[hybrid DFT (HSE06)] rhombohedral InGa4PAs4 (R3m, No. 160), at a pressure of 1 GPa: change in volume = -1.361 %
[DFT (r2SCAN)] trigonal Ga3AsSb2 (P3m1, No. 156), at a pressure of 4 GPa: change in volume = -5.854 %